Computed values

thallium zinc iodide Tl2ZnI4 [P2_1, No. 4]; AM05; formation energy per atom: -0.87 eV atom⁻¹
MgSiP2 [Pna2_1, No. 33]; PET-OMAD-S (machine-learned potential); formation energy per atom: -0.41 eV atom⁻¹
TiNbGeSi3 [C2, No. 5]; PET-OMAD-S (machine-learned potential); formation energy per atom: -0.61 eV atom⁻¹
W2Mo3S3Se7 [Cm, No. 8], atomically thin sheet, 1 monolayer; optB88-vdW (remark: doubtful: it includes the strain energy of another functional's geometry); formation energy per atom: -0.66 eV atom⁻¹
intermetallic Ni6CuAgAl8 [Cmmm, No. 65]; DFT-PBEsol; formation energy per atom: -0.54 eV atom⁻¹
SnSi3CGe3 [Cm, No. 8]; DFT-PBEsol; formation energy per atom: 0.17 eV atom⁻¹
barium copper oxide BaCuO2 [Cmcm, No. 63]; DFT-PBEsol; formation energy per atom: -1.75 eV atom⁻¹
r-BN; r²SCAN+rVV10 (remark: doubtful: it includes the strain energy of another functional's geometry); formation energy per atom: -1.45 eV atom⁻¹; vs measured: formation enthalpy = -247.6 kJ/mol, or -1.283 eV/atom (r-BN (rhombohedral), 298 K, derived from measured w-BN to r-BN transformation enthalpy, transformation enthalpy calorimetry)
Ba3TaNbO8 [R3m]; SevenNet-l3i5+D3(BJ) (machine-learned potential); formation energy per atom: -2.95 eV atom⁻¹
nickel telluride NiTe [R-3m, No. 166]; PBE+D3(BJ); formation energy per atom: -0.19 eV atom⁻¹; vs measured: NiTe (NiAs type, P63/mmc): formation enthalpy = -8.52 kcal/mol, or -0.185 eV/atom (298 K)
beta-Zn2V2O7 [C2/m, No. 12]; DFT-r2SCAN (remark: doubtful: it includes the strain energy of another functional's geometry); formation energy per atom: -2.19 eV atom⁻¹
scrutinyite-type SnO2; MACE-MPA-0+D3(BJ) (machine-learned potential); formation energy per atom: -1.93 eV atom⁻¹; vs measured: SnO2 (tetragonal, P42/mnm): formation enthalpy = -580.7 kJ/mol (298 K)
In2Si2O7 [C2/m]; DFT-PBE (remark: doubtful: it includes the strain energy of another functional's geometry); formation energy per atom: -2.14 eV atom⁻¹
Sc3Sb2AsSe3Te6, atomically thin sheet; PW91 (remark: doubtful: it includes the strain energy of another functional's geometry); formation energy per atom: -0.73 eV atom⁻¹
scandium yttrium aluminum oxide ScY2AlO6 [P-6m2, No. 187]; DFT-PBE; formation energy per atom: -3.38 eV atom⁻¹
scandium aluminum nitride ScAlN2 [Pmmn, No. 59]; DFT-PBE (remark: doubtful: it includes the strain energy of another functional's geometry); formation energy per atom: -1.45 eV atom⁻¹
hafnium zirconium titanium nitride HfZr4Ti2N7 [Cm, No. 8]; rSCAN (remark: doubtful: it includes the strain energy of another functional's geometry); formation energy per atom: -1.97 eV atom⁻¹
InGaSbP [Cm, No. 8]; DFT-PBE (remark: doubtful: it includes the strain energy of another functional's geometry); formation energy per atom: -0.18 eV atom⁻¹
CoPd3Ge2Si2 [Pm, No. 6]; LAK (remark: doubtful: it includes the strain energy of another functional's geometry); formation energy per atom: -0.21 eV atom⁻¹
indium gallium selenide In2GaSe4 [P3m1, No. 156], atomically thin sheet, 1 monolayer; rVV10 (remark: doubtful: it includes the strain energy of another functional's geometry); formation energy per atom: -0.39 eV atom⁻¹
W3MoS4Te2Se2 [Pm, No. 6]; DFT-r2SCAN (remark: doubtful: it includes the strain energy of another functional's geometry); formation energy per atom: -0.66 eV atom⁻¹
gallium aluminum antimonide Ga3Al2Sb5 [Imm2, No. 44]; DFT-r2SCAN (remark: doubtful: it includes the strain energy of another functional's geometry); formation energy per atom: -0.23 eV atom⁻¹
WTaSeTe3 [Pm, No. 6]; DFT-r2SCAN (remark: doubtful: it includes the strain energy of another functional's geometry); formation energy per atom: -0.31 eV atom⁻¹
ZrSnSSe3, atomically thin sheet; DFT (LDA); formation energy per atom: -0.78 eV atom⁻¹